Computed values

Compound & Method & Remark & Ni-F bond length in the transition state (breaking bond) [Å] & Magnitude of the imaginary frequency at the transition state in the rigid-slab approximation [cm^-1] & Total net Bader charge of the adsorbed species in the TS geometry [e] & ZPE difference between transition state and initial state [eV] \\
\hline
NiF* dissociation to Ni* and F* on the Si-terminated NiSi$_2$(111) surface & rev-vdW-DF2 & the saddle is mainly another motion than the bond's breaking & 1.83 & 51 & -0.57 & 0.00 \\